Simulation summary

HgReCl6 (space group P-31c), (10-13) surface by r2SCAN+rVV10 -> surface energy γ 0.26 J/m2
NaFe₄N₄ (space group I4/m, No. 87), (110)-oriented surface by PBEsol -> surface energy γ 0.27 J/m2
CaAgBi (space group Pnma, No. 62), (013)-oriented surface by r2SCAN+rVV10 -> surface energy γ 0.75 J/m2
Nb3C2 (space group Fddd), (103) surface by r2SCAN -> surface energy γ 2.18 J/m2
ZrTi₃CrMn₃Fe₄ (space group Pm, No. 6), (012)-oriented surface by r2SCAN -> surface energy γ 2.36 J/m2
Mn₃Cu₄Si (space group P-6m2, No. 187), (0001)-oriented surface by r2SCAN -> surface energy γ 1.53 J/m2
Ge (space group I4₁/a, No. 88), (110)-oriented surface by r2SCAN -> surface energy γ 0.78 J/m2 [measured: Ge (Fd-3m): surface energy 1.06 J/m² ({111} implied)]
Mg3B7O13Cl (space group F-43c), (110) surface by r2SCAN -> surface energy γ 1.18 J/m2